Relaxed structures from a DFT study of a Si dangling bond (backed by three O) near the interface of SiO2 on Si(001) (model 3)

They can include metastable forms and reference structures, such as a clean host or a free molecule. Learned potentials proposed many of the starting structures, and made any amorphous part.

A reaction's end (H7O69SSi133, net moment 1 μB), relaxed in r2SCAN:
210
Lattice="10.8886 0 0 0 10.8886 0 0.5359 0.1607 30.0152" pbc="T T T"
Si 1.782 0.997 0.117
H 1.48 2.439 0.068
O 2.851 8.192 0.148
O 8.371 2.708 0.24
Si 4.38 4.106 0.642
Si 1.678 7.114 0.597
Si 7.283 1.576 0.749
Si 9.153 9.095 0.719
Si 3.998 9.281 0.655
Si 9.491 3.77 0.82
Si 7.479 7.363 0.766
Si 2.824 5.423 1.859
Si 2.863 0.025 1.966
Si 5.701 2.779 2.034
Si 8.365 5.51 1.963
Si 0.106 8.218 1.954
Si 5.62 8.178 1.971
Si 8.318 10.844 2.073
Si 0.043 2.692 2.261
Si 4.253 1.397 3.312
Si 4.237 6.757 3.278
Si 1.463 9.581 3.331
Si 1.516 4.115 3.356
Si 7.009 4.163 3.389
Si 9.74 6.799 3.374
Si 6.87 9.572 3.41
Si 9.652 1.255 3.507
Si 2.866 8.169 4.631
Si 2.886 2.744 4.696
Si 5.583 5.462 4.726
Si 8.305 8.174 4.694
Si 5.551 0.05 4.759
Si 8.314 2.737 4.753
Si 0.182 5.458 4.759
Si 0.164 10.85 4.818
Si 1.524 1.382 6.09
Si 6.931 1.398 6.113
Si 4.234 4.096 6.086
Si 9.698 4.08 6.098
Si 1.541 6.838 6.08
Si 6.95 6.827 6.081
Si 4.193 9.527 6.06
Si 9.652 9.5 6.118
Si 8.314 5.444 7.431
Si 2.882 5.466 7.45
Si 5.576 8.19 7.434
Si 2.856 10.89 7.443
Si 0.158 2.721 7.465
Si 5.581 2.75 7.466
Si 0.148 8.157 7.453
Si 8.302 10.903 7.454
Si 4.214 1.375 8.792
Si 9.669 1.365 8.832
Si 1.523 4.087 8.808
Si 6.961 4.099 8.82
Si 4.238 6.826 8.826
Si 9.683 6.787 8.799
Si 1.49 9.535 8.812
Si 6.925 9.552 8.81
Si 8.299 8.154 10.123
Si 2.884 2.731 10.175
Si 8.305 2.734 10.198
Si 11.04 5.425 10.162
Si 5.61 5.46 10.181
Si 2.856 8.188 10.181
Si 5.559 10.931 10.161
Si 11.03 10.883 10.187
Si 1.528 1.36 11.527
Si 4.257 4.092 11.543
Si 1.513 6.774 11.523
Si 6.975 6.817 11.541
Si 9.635 9.496 11.497
Si 4.204 9.589 11.532
Si 6.89 1.399 11.55
Si 9.69 4.089 11.555
Si 10.967 8.085 12.836
Si 5.59 8.222 12.826
Si 8.225 10.842 12.815
Si 11.07 2.71 12.875
Si 2.917 5.451 12.9
Si 8.333 5.454 12.929
Si 5.575 2.776 12.99
Si 2.861 10.926 12.956
Si 9.607 1.31 14.078
Si 1.437 9.433 14.133
Si 1.573 4.057 14.243
Si 4.288 6.891 14.215
Si 9.674 6.79 14.344
Si 6.901 9.523 14.265
Si 4.214 1.415 14.386
Si 6.98 4.158 14.353
Si 10.892 10.746 15.396
Si 8.39 2.674 15.543
Si 2.818 8.174 15.529
Si 11.109 5.387 15.61
Si 5.771 5.755 15.661
Si 8.274 8.192 15.657
Si 5.595 10.907 15.678
Si 3.056 2.972 15.772
O 1.076 0.884 16.097
Si 10.121 3.637 16.804
Si 7.276 1.15 16.936
Si 4.223 4.63 16.881
Si 1.795 6.565 16.909
Si 4.009 9.64 16.881
Si 9.415 9.755 16.925
Si 0.835 1.994 17.254
O 2.349 2.597 17.264
Si 6.918 7.125 17.264
O 3.019 5.609 17.441
O 8.356 10.906 17.45
H 3.105 10.57 17.616
O 6.756 1.994 18.233
O 5.018 4.01 18.16
H 9.71 4.015 18.17
O 1.076 7.207 18.224
O 9.996 8.995 18.262
Si 5.373 8.532 18.37
O 0.332 1.175 18.558
Si 6.309 3.398 18.902
O 7.552 4.45 18.939
O 9.557 6.431 18.965
Si 10.617 7.669 18.976
Si 7.981 6.018 19.151
O 5.992 9.796 19.243
O 4.725 7.509 19.49
Si 10.908 1.184 20.141
O 5.832 3.095 20.399
O 9.312 1.108 20.471
O 11.035 8.096 20.48
O 0.632 2.555 20.706
O 7.718 6.324 20.743
Si 5.643 10.363 20.727
O 4.662 0.755 20.763
O 0.696 10.736 20.779
O 3.234 2.908 20.991
Si 4.52 7.636 21.097
Si 4.701 2.305 21.233
O 1.572 4.912 21.39
O 2.994 7.231 21.445
Si 10.931 9.401 21.432
O 7.027 10.837 21.39
O 4.897 9.158 21.525
Si 8.585 0.215 21.625
Si 1.77 3.296 21.568
O 9.352 9.679 21.688
O 5.464 6.62 21.913
Si 6.959 6.081 22.163
Si 2.314 6.032 22.291
O 6.954 4.518 22.612
O 5.173 2.495 22.774
O 0.785 9.126 22.837
O 8.744 0.979 23.032
O 1.548 2.781 23.083
O 3.474 5.221 23.08
O 1.334 6.632 23.417
O 7.573 6.931 23.4
Si 6.175 3.477 23.592
H 1.988 3.232 23.813
Si 0.603 7.965 23.949
O 9.941 7.628 24.1
O 7.185 2.549 24.442
Si 8.086 1.207 24.483
Si 3.907 5.116 24.623
H 1.868 0.457 24.683
O 5.323 4.352 24.659
Si 8.527 7.178 24.682
O 7.202 10.786 24.893
S 3.019 10.864 25.188
O 2.724 4.213 25.279
O 4.03 6.578 25.289
O 1.163 8.424 25.381
O 9.316 1.457 25.501
O 8.693 5.797 25.527
O 7.993 8.367 25.658
O 5.473 8.8 25.721
Si 6.907 9.549 25.908
O 0.728 2.724 26.164
Si 2.06 9.37 26.341
Si 4.531 7.656 26.392
Si 10.13 2.25 26.642
Si 2.013 3.605 26.597
O 9.321 3.612 27.01
Si 8.94 5.194 27.01
O 3.235 8.437 26.987
O 3.09 2.676 27.345
O 5.294 4.118 27.439
O 6.95 10.198 27.398
O 1.613 4.851 27.534
O 5.339 6.809 27.524
O 1.081 9.98 27.481
O 10.148 6.039 27.718
O 10.319 1.178 27.849
O 5.346 1.424 27.769
O 7.572 5.382 27.842
Si 4.541 2.801 28.031
Si 5.987 5.436 28.103
Si 6.181 0.225 28.491
Si 0.575 5.557 28.546
Si 11 10.751 28.525
H 3.188 0.787 28.995
O 9.913 9.716 29.147
O 1.381 6.752 29.282
O 5.214 10.134 29.345
O 7.257 0.96 29.442
H 7.693 7.29 29.356
O 4.359 3.099 29.623
O 10.957 4.45 29.602
O 5.723 5.353 29.707
O 0.923 0.338 29.843

A reaction's end (H7O69SSi133, net moment 1 μB), relaxed in r2SCAN:
210
Lattice="10.8886 0 0 0 10.8886 0 0.5359 0.1607 30.0152" pbc="T T T"
O 2.81 8.185 0.15
O 8.318 2.696 0.246
Si 4.403 4.094 0.629
Si 1.656 7.09 0.601
Si 3.932 9.305 0.625
Si 1.289 1.279 0.715
Si 7.246 1.558 0.779
Si 9.431 3.768 0.831
Si 7.448 7.369 0.772
Si 9.132 9.093 0.758
Si 2.818 5.4 1.842
Si 5.574 8.202 1.946
Si 2.833 0.028 1.969
Si 8.322 5.512 1.97
Si 0.091 8.199 1.967
Si 5.676 2.767 2.062
Si 8.294 10.84 2.106
Si 0.042 2.61 2.173
Si 4.226 1.381 3.331
Si 1.487 4.08 3.319
Si 4.217 6.754 3.262
Si 1.455 9.562 3.345
Si 6.982 4.16 3.404
Si 9.713 6.785 3.378
Si 6.835 9.559 3.414
Si 9.628 1.263 3.522
Si 2.85 8.148 4.636
Si 2.854 2.734 4.693
Si 0.162 5.428 4.737
Si 5.555 5.466 4.724
Si 8.277 8.162 4.693
Si 5.529 0.037 4.77
Si 8.291 2.735 4.763
Si 0.144 10.842 4.816
Si 1.501 1.372 6.093
Si 6.912 1.39 6.114
Si 4.206 4.092 6.077
Si 9.68 4.073 6.102
Si 1.518 6.811 6.067
Si 6.927 6.82 6.084
Si 4.17 9.513 6.065
Si 9.628 9.492 6.112
Si 8.295 5.44 7.431
Si 2.86 5.455 7.449
Si 11.016 8.142 7.438
Si 5.556 8.183 7.439
Si 2.835 10.882 7.443
Si 0.138 2.713 7.467
Si 5.559 2.747 7.458
Si 8.284 10.896 7.454
Si 4.195 1.372 8.786
Si 9.649 1.359 8.832
Si 1.503 4.08 8.808
Si 6.94 4.094 8.814
Si 4.217 6.818 8.825
Si 9.664 6.783 8.796
Si 1.467 9.523 8.803
Si 6.907 9.548 8.81
Si 8.283 8.152 10.12
Si 2.867 2.726 10.172
Si 8.285 2.731 10.193
Si 11.021 5.423 10.158
Si 5.591 5.455 10.178
Si 2.836 8.184 10.175
Si 5.541 10.931 10.156
Si 11.012 10.875 10.181
Si 1.51 1.355 11.521
Si 6.871 1.398 11.546
Si 4.24 4.087 11.54
Si 9.671 4.088 11.548
Si 1.495 6.771 11.517
Si 6.957 6.816 11.536
Si 9.617 9.494 11.495
Si 4.184 9.589 11.524
Si 10.954 8.086 12.83
Si 5.575 8.226 12.817
Si 8.206 10.844 12.811
Si 11.051 2.709 12.866
Si 2.901 5.451 12.893
Si 8.318 5.455 12.923
Si 5.559 2.774 12.989
Si 2.845 10.926 12.951
Si 9.587 1.314 14.072
Si 1.424 9.435 14.127
Si 1.555 4.057 14.232
Si 4.275 6.896 14.203
Si 6.965 4.16 14.347
Si 9.659 6.793 14.335
Si 6.881 9.529 14.261
Si 4.197 1.412 14.386
Si 10.879 10.754 15.384
Si 8.371 2.678 15.541
Si 2.809 8.178 15.52
Si 11.096 5.393 15.599
Si 5.762 5.766 15.647
Si 8.263 8.202 15.644
Si 5.576 10.906 15.686
Si 3.039 2.975 15.76
O 1.067 0.894 16.078
Si 10.108 3.646 16.792
Si 7.26 1.156 16.939
Si 4.212 4.637 16.857
Si 1.787 6.568 16.893
Si 3.996 9.63 16.896
Si 9.403 9.766 16.913
Si 0.819 2.002 17.235
O 2.334 2.604 17.254
Si 6.914 7.134 17.251
O 3.011 5.614 17.427
O 8.345 10.914 17.446
H 3.085 10.559 17.623
O 5.013 4.01 18.126
O 6.749 1.999 18.244
H 9.71 4.02 18.162
O 1.076 7.22 18.205
O 9.99 9.004 18.244
Si 5.381 8.535 18.383
O 11.185 1.18 18.531
Si 6.303 3.417 18.884
O 7.551 4.463 18.906
O 9.562 6.444 18.952
Si 10.62 7.685 18.959
Si 7.985 6.029 19.127
O 5.999 9.819 19.227
O 4.786 7.511 19.532
Si 10.919 1.235 20.122
O 5.812 3.163 20.385
O 9.333 1.183 20.505
O 11.052 8.13 20.454
O 0.671 2.624 20.61
O 4.681 0.798 20.724
O 7.719 6.327 20.717
Si 5.662 10.404 20.708
O 0.704 10.784 20.759
O 3.242 2.927 21.1
Si 4.577 7.669 21.139
Si 4.724 2.334 21.237
O 1.61 4.982 21.351
Si 10.941 9.44 21.398
O 7.044 10.898 21.36
O 3.051 7.272 21.488
O 4.941 9.203 21.531
Si 8.6 0.251 21.623
Si 1.749 3.361 21.553
O 9.357 9.709 21.64
O 5.525 6.679 21.989
Si 7.023 6.11 22.171
Si 2.339 6.07 22.302
O 7.013 4.551 22.638
O 5.283 2.492 22.753
O 0.782 9.166 22.804
O 1.356 2.899 23.047
O 8.747 0.952 23.064
O 3.471 5.228 23.1
O 1.347 6.684 23.414
O 7.734 6.962 23.354
Si 6.237 3.494 23.601
H 1.93 3.097 23.793
Si 0.676 8.046 23.958
S 3.408 0.74 24.222
O 10.036 7.723 24.284
Si 8.101 1.197 24.515
O 7.233 2.563 24.471
O 5.345 4.347 24.648
Si 3.925 5.106 24.636
Si 8.59 7.2 24.705
H 4.626 0.57 24.763
O 7.177 10.799 24.936
O 2.758 4.218 25.326
O 4.07 6.569 25.302
O 1.378 8.585 25.296
O 9.332 1.401 25.54
O 8.71 5.793 25.517
O 7.957 8.351 25.667
O 5.437 8.828 25.751
Si 6.893 9.541 25.935
H 2.823 10.566 25.936
O 0.77 2.672 26.152
Si 4.557 7.63 26.422
Si 2.132 9.363 26.486
Si 10.174 2.216 26.646
Si 2.05 3.548 26.608
O 9.368 3.588 26.984
Si 8.978 5.167 26.988
O 3.252 8.338 27.084
O 3.124 2.6 27.35
O 5.314 4.117 27.417
O 6.954 10.162 27.437
O 5.42 6.798 27.52
O 1.636 4.754 27.597
O 1.074 9.89 27.589
O 5.379 1.412 27.727
O 10.195 6.014 27.676
O 7.621 5.334 27.845
O 10.379 1.174 27.88
Si 4.58 2.789 28.011
Si 6.036 5.412 28.099
Si 6.159 0.207 28.496
Si 0.582 5.51 28.552
Si 11.019 10.747 28.591
O 9.894 9.746 29.198
O 1.376 6.715 29.285
O 5.099 10.165 29.295
H 7.699 7.297 29.352
O 7.205 0.914 29.495
O 4.437 3.078 29.601
O 10.9 4.442 29.613
H 2.344 2.381 29.736
O 5.764 5.336 29.703
O 0.968 0.316 29.892

A reaction's end (H7O69SSi133, net moment 1 μB), relaxed in r2SCAN:
210
Lattice="10.8886 0 0 0 10.8886 0 0.5359 0.1607 30.0152" pbc="T T T"
Si 1.773 0.998 0.127
H 1.474 2.441 0.075
O 8.369 2.702 0.237
O 2.846 8.192 0.153
Si 4.375 4.108 0.639
Si 1.674 7.113 0.601
Si 7.28 1.57 0.743
Si 9.149 9.091 0.72
Si 3.993 9.281 0.658
Si 9.489 3.765 0.819
Si 7.475 7.36 0.766
Si 2.822 5.422 1.861
Si 2.86 0.022 1.971
Si 5.696 2.775 2.027
Si 8.362 5.506 1.961
Si 0.102 8.216 1.957
Si 5.617 8.176 1.972
Si 8.314 10.841 2.072
Si 10.926 2.69 2.264
Si 4.25 1.396 3.312
Si 4.234 6.756 3.28
Si 1.458 9.579 3.334
Si 1.513 4.113 3.356
Si 7.004 4.159 3.385
Si 9.736 6.795 3.374
Si 6.867 9.569 3.411
Si 9.647 1.251 3.508
Si 2.863 8.167 4.633
Si 2.883 2.742 4.696
Si 5.58 5.458 4.725
Si 8.302 8.17 4.694
Si 5.547 0.047 4.759
Si 8.309 2.735 4.752
Si 0.178 5.455 4.76
Si 0.159 10.848 4.82
Si 1.521 1.379 6.09
Si 6.928 1.395 6.113
Si 4.231 4.093 6.086
Si 9.694 4.077 6.097
Si 1.537 6.836 6.081
Si 6.947 6.823 6.081
Si 4.189 9.525 6.06
Si 9.648 9.497 6.119
Si 8.311 5.441 7.431
Si 5.572 8.187 7.434
Si 2.852 10.887 7.443
Si 0.154 2.718 7.465
Si 5.578 2.747 7.467
Si 2.879 5.463 7.45
Si 0.145 8.155 7.453
Si 8.298 10.9 7.455
Si 4.21 1.373 8.792
Si 9.666 1.362 8.832
Si 1.519 4.084 8.808
Si 6.958 4.096 8.82
Si 4.235 6.823 8.827
Si 9.679 6.784 8.8
Si 1.487 9.532 8.812
Si 6.922 9.55 8.81
Si 8.296 8.151 10.123
Si 2.88 2.728 10.175
Si 8.302 2.732 10.198
Si 11.037 5.422 10.162
Si 5.606 5.457 10.181
Si 2.852 8.185 10.181
Si 5.555 10.928 10.16
Si 11.027 10.881 10.188
Si 1.525 1.358 11.528
Si 6.886 1.396 11.549
Si 4.254 4.089 11.543
Si 1.51 6.771 11.522
Si 6.972 6.815 11.541
Si 9.631 9.493 11.497
Si 4.2 9.587 11.532
Si 9.687 4.087 11.555
Si 10.965 8.082 12.835
Si 5.587 8.22 12.826
Si 8.22 10.84 12.813
Si 11.067 2.708 12.876
Si 2.914 5.449 12.901
Si 8.331 5.452 12.93
Si 5.572 2.773 12.991
Si 2.858 10.924 12.956
Si 9.602 1.308 14.076
Si 1.435 9.43 14.131
Si 1.571 4.054 14.244
Si 4.286 6.889 14.215
Si 9.672 6.788 14.344
Si 6.897 9.522 14.265
Si 4.211 1.413 14.388
Si 6.978 4.156 14.353
Si 10.889 10.746 15.391
Si 8.387 2.672 15.543
Si 2.815 8.171 15.528
Si 11.107 5.386 15.611
Si 5.77 5.754 15.661
Si 8.273 8.193 15.656
Si 5.59 10.904 15.681
Si 3.055 2.97 15.774
O 1.077 0.889 16.081
Si 10.119 3.636 16.804
Si 7.273 1.149 16.936
Si 4.222 4.629 16.883
Si 1.793 6.563 16.91
Si 4.005 9.635 16.885
Si 9.414 9.758 16.924
Si 0.831 1.989 17.246
O 2.345 2.592 17.265
Si 6.919 7.125 17.263
O 3.018 5.61 17.442
O 8.353 10.907 17.45
H 3.1 10.564 17.619
O 6.753 1.994 18.234
O 5.017 4.011 18.163
H 9.712 4.012 18.17
O 1.076 7.21 18.223
O 9.994 8.996 18.259
Si 5.374 8.53 18.373
O 11.209 1.154 18.538
Si 6.311 3.4 18.901
O 7.555 4.451 18.932
O 9.559 6.435 18.967
Si 10.618 7.674 18.975
Si 7.982 6.019 19.148
O 5.99 9.8 19.241
O 4.741 7.51 19.506
Si 10.916 1.19 20.125
O 5.84 3.102 20.402
O 9.324 1.119 20.475
O 11.037 8.108 20.476
O 0.648 2.575 20.647
O 7.714 6.322 20.739
Si 5.653 10.37 20.725
O 4.671 0.761 20.769
O 0.71 10.749 20.772
O 3.241 2.914 20.993
Si 4.534 7.645 21.112
Si 4.707 2.314 21.234
O 1.59 4.932 21.344
Si 10.947 9.414 21.429
O 7.042 10.836 21.379
Si 1.767 3.315 21.536
O 3.006 7.25 21.462
O 4.904 9.172 21.535
Si 8.597 0.226 21.629
O 9.372 9.696 21.703
O 5.479 6.64 21.941
Si 6.974 6.087 22.17
Si 2.313 6.036 22.277
O 6.958 4.525 22.622
O 5.178 2.499 22.776
O 0.816 9.125 22.824
O 8.731 0.997 23.034
O 1.49 2.812 23.042
O 3.465 5.222 23.073
O 1.311 6.623 23.393
O 7.62 6.936 23.391
Si 6.175 3.483 23.599
H 1.965 3.189 23.79
Si 0.627 7.974 23.944
O 9.966 7.673 24.155
H 3.232 10.291 24.251
Si 8.076 1.21 24.488
O 7.176 2.554 24.455
Si 3.896 5.117 24.618
O 5.316 4.36 24.657
Si 8.545 7.19 24.694
O 7.189 10.784 24.884
S 2.877 0.151 25.311
O 2.718 4.212 25.275
O 4.017 6.579 25.285
O 1.263 8.427 25.345
O 9.301 1.45 25.512
O 8.705 5.802 25.529
O 7.982 8.368 25.664
O 5.465 8.786 25.695
Si 6.891 9.547 25.9
O 0.717 2.739 26.168
Si 4.529 7.651 26.39
Si 2.08 9.382 26.363
Si 10.127 2.245 26.641
Si 2.008 3.608 26.593
O 9.312 3.605 27.013
Si 8.942 5.188 27.01
O 3.242 8.426 27.005
O 3.084 2.666 27.335
O 5.287 4.119 27.436
O 6.927 10.193 27.391
O 1.625 4.852 27.542
O 5.346 6.806 27.516
O 1.104 9.97 27.512
O 10.151 6.03 27.721
O 10.328 1.171 27.845
O 5.341 1.429 27.778
O 7.572 5.378 27.838
Si 4.532 2.804 28.03
Si 5.987 5.433 28.099
Si 6.172 0.223 28.49
Si 0.578 5.551 28.549
Si 11.001 10.749 28.535
H 3.173 0.787 29.001
O 9.913 9.711 29.148
O 1.377 6.75 29.288
O 7.258 0.95 29.438
H 7.689 7.289 29.355
O 5.205 10.137 29.35
O 4.342 3.108 29.62
O 10.961 4.442 29.603
O 5.722 5.352 29.703
O 0.911 0.343 29.858

A reaction's end (H7O69SSi133, net moment 1 μB), relaxed in HSE06:
210
Lattice="10.8886 0 0 0 10.8886 0 0.5359 0.1607 30.0152" pbc="T T T"
O 2.816 8.183 0.176
O 8.315 2.704 0.278
Si 4.398 4.117 0.64
Si 1.659 7.096 0.623
Si 3.934 9.305 0.646
Si 1.28 1.269 0.725
Si 7.244 1.562 0.794
Si 7.452 7.375 0.811
Si 9.128 9.107 0.786
Si 9.43 3.773 0.854
Si 2.824 5.416 1.868
Si 2.822 0.021 1.984
Si 8.323 5.514 1.998
Si 0.089 8.204 1.982
Si 5.574 8.207 1.97
Si 5.665 2.771 2.065
Si 8.289 10.849 2.129
Si 0.048 2.614 2.185
Si 4.22 1.382 3.336
Si 1.49 4.085 3.331
Si 4.22 6.762 3.284
Si 6.975 4.159 3.414
Si 9.716 6.79 3.393
Si 1.452 9.56 3.362
Si 6.833 9.565 3.432
Si 9.632 1.27 3.534
Si 2.854 2.737 4.7
Si 0.165 5.431 4.746
Si 5.556 5.467 4.736
Si 2.849 8.151 4.65
Si 8.278 8.166 4.7
Si 5.524 0.044 4.777
Si 8.29 2.738 4.769
Si 0.144 10.845 4.826
Si 1.502 1.375 6.098
Si 6.913 1.393 6.117
Si 4.207 4.093 6.083
Si 9.68 4.076 6.104
Si 1.519 6.812 6.075
Si 6.929 6.823 6.09
Si 4.17 9.518 6.071
Si 9.628 9.495 6.117
Si 8.298 5.442 7.431
Si 11.017 8.144 7.438
Si 5.557 8.187 7.438
Si 2.836 10.885 7.445
Si 0.137 2.716 7.466
Si 5.561 2.749 7.458
Si 2.861 5.456 7.451
Si 8.283 10.898 7.453
Si 4.199 1.373 8.782
Si 9.649 1.36 8.827
Si 1.503 4.081 8.805
Si 6.943 4.095 8.81
Si 4.218 6.821 8.821
Si 9.666 6.785 8.792
Si 1.468 9.524 8.799
Si 6.908 9.55 8.806
Si 8.285 8.153 10.111
Si 5.545 10.932 10.15
Si 2.87 2.728 10.162
Si 8.286 2.731 10.185
Si 11.024 5.426 10.151
Si 5.594 5.457 10.167
Si 2.836 8.185 10.168
Si 11.013 10.876 10.171
Si 1.514 1.354 11.505
Si 6.875 1.398 11.539
Si 4.243 4.089 11.525
Si 9.673 4.089 11.534
Si 1.498 6.773 11.51
Si 6.96 6.816 11.522
Si 9.62 9.494 11.482
Si 4.186 9.589 11.511
Si 11.056 2.71 12.842
Si 10.955 8.089 12.819
Si 5.575 8.224 12.798
Si 8.214 10.841 12.796
Si 2.907 5.451 12.877
Si 8.319 5.455 12.904
Si 2.847 10.926 12.934
Si 5.56 2.776 12.972
Si 9.601 1.314 14.048
Si 1.428 9.439 14.113
Si 1.558 4.055 14.206
Si 4.279 6.894 14.186
Si 6.883 9.523 14.238
Si 6.966 4.162 14.324
Si 9.657 6.792 14.314
Si 4.198 1.412 14.363
Si 10.877 10.751 15.37
Si 8.38 2.678 15.501
Si 2.813 8.176 15.5
Si 11.101 5.39 15.564
Si 5.763 5.763 15.63
Si 8.249 8.187 15.626
Si 3.036 2.974 15.735
Si 5.581 10.906 15.652
O 1.05 0.866 16.111
Si 10.109 3.646 16.753
Si 4.21 4.632 16.835
Si 7.268 1.156 16.894
Si 1.786 6.563 16.866
Si 4.005 9.633 16.862
Si 9.392 9.753 16.878
Si 0.818 2.009 17.232
O 2.331 2.606 17.224
Si 6.908 7.125 17.244
O 3.008 5.61 17.396
O 8.344 10.911 17.403
H 3.1 10.562 17.592
O 5.019 4.014 18.104
H 9.694 4.041 18.111
O 6.755 2.01 18.187
O 1.061 7.206 18.173
O 9.988 8.993 18.204
Si 5.373 8.535 18.355
O 11.206 1.245 18.567
Si 6.308 3.413 18.851
O 7.551 4.462 18.892
O 9.553 6.449 18.945
Si 10.615 7.683 18.931
Si 7.983 6.023 19.128
O 5.992 9.811 19.209
O 4.758 7.522 19.501
Si 10.921 1.234 20.15
O 5.829 3.127 20.349
O 11.053 8.134 20.42
O 9.334 1.165 20.508
O 4.683 0.783 20.734
O 0.661 2.592 20.722
O 7.726 6.308 20.721
Si 5.665 10.393 20.686
O 0.705 10.771 20.756
O 3.252 2.931 21.016
Si 4.562 7.661 21.106
Si 4.727 2.334 21.209
O 7.048 10.862 21.345
O 1.603 4.951 21.426
Si 10.94 9.424 21.387
O 3.045 7.249 21.469
O 4.911 9.202 21.503
Si 8.6 0.229 21.621
Si 1.792 3.336 21.588
O 9.36 9.693 21.63
O 5.525 6.688 21.946
Si 7.011 6.106 22.168
Si 2.348 6.07 22.327
O 6.974 4.552 22.635
O 5.24 2.512 22.729
O 0.786 9.151 22.789
H 3.627 10.529 22.998
O 8.744 0.927 23.059
O 1.557 2.82 23.099
O 3.491 5.246 23.119
O 1.375 6.7 23.438
O 7.686 6.949 23.373
Si 6.207 3.482 23.589
H 1.965 3.288 23.834
H 2.348 0.67 24.027
Si 0.658 8.047 23.964
O 10.008 7.693 24.192
S 3.481 10.89 24.288
O 7.219 2.549 24.428
Si 8.098 1.195 24.506
O 5.325 4.311 24.662
Si 3.928 5.105 24.657
Si 8.582 7.203 24.698
O 7.202 10.796 24.947
O 2.732 4.224 25.32
O 4.084 6.556 25.325
O 1.274 8.578 25.336
O 9.332 1.442 25.517
O 8.728 5.811 25.527
O 7.992 8.369 25.665
O 5.479 8.796 25.744
Si 6.909 9.544 25.943
O 0.764 2.686 26.171
Si 4.547 7.65 26.426
Si 2.103 9.446 26.443
Si 2.038 3.568 26.625
Si 10.16 2.228 26.651
O 9.36 3.604 26.992
Si 8.973 5.184 27
O 3.242 8.396 27.021
O 3.133 2.622 27.332
O 5.317 4.133 27.435
O 6.934 10.175 27.442
O 1.626 4.765 27.614
O 5.381 6.814 27.55
O 1.032 9.867 27.612
O 10.188 6.016 27.703
O 5.371 1.432 27.778
O 7.606 5.369 27.835
O 10.353 1.17 27.868
Si 4.575 2.813 28.028
Si 6.024 5.436 28.111
Si 6.156 0.216 28.516
Si 0.575 5.517 28.576
Si 10.994 10.748 28.596
O 9.866 9.765 29.23
O 1.379 6.705 29.316
O 5.114 10.172 29.331
H 7.71 7.294 29.393
O 7.212 0.916 29.51
O 4.396 3.127 29.608
O 10.895 4.45 29.636
O 5.771 5.347 29.716
H 2.367 2.359 29.753
O 0.934 0.339 29.895
